K2PaSe6Y2 (space group C2/m, No. 12) was studied in r2SCAN+rVV10 shifted to the HSE06 gap, where its long-wavelength refractive index equals 2.18, its electronic part of the relative permittivity (εel) equals 4.77, its refractive index at a wavelength of 589 nm equals 2.39, its long-wavelength Δn equals 0.172, its birefringence at 589 nm equals 0.343 and its E_onset (direct absorption, α = 1/μm) equals 2.14 eV.

Al4Co5Cr (space group P4/mmm, No. 123) was studied in DFT (r2SCAN), where its elastic tensor component C11 equals 319 GPa, its elastic tensor component C12 equals 117 GPa, its elastic tensor component C13 equals 153 GPa, its elastic tensor component C33 equals 288 GPa, its elastic tensor component C44 equals 164 GPa and its elastic tensor component C66 equals 163 GPa.

La3O14Ti4Y (space group R-3m, No. 166) was studied in r2SCAN shifted to the HSE06 gap, where its E_onset (direct absorption, α = 1/μm) equals 4.49 eV, its computed blueshift of the absorption onset from the bandgap equals 0.02 eV, its E_onset (direct absorption, α = 10/μm) equals 4.71 eV, its absorption coefficient at 589 nm from direct transitions equals 0.00 per μm and its η_max of an ideal 0.5 μm thick solar cell (direct transitions only) equals 0.0 %.

SrGe (strontium monogermanide) (space group Pnma, No. 62) was studied in DFT (r2SCAN), where its mean interband ε″ (800–2500 nm) equals 7.7.